1. AlIn3Te4 (space group I422): LAK (remark: doubtful: it includes the strain energy of another functional's geometry) energy of mixing from InTe and AlTe in the I4/mcm structure 128.1 meV/atom